DFT results

When lithium barium ruthenium oxide (LiBaRu2O8) in C2/m, No. 12 is calculated with r2SCAN, the site moments (Ru) is 0.58 μB.